First-principles data

PBEsol gives a neutral Zn vacancy (site 3 of 3) in MgPd6Zn5 (space group Cmmm) (36-atom cell, from the pure elements) a formation energy E_f of 1.75 eV.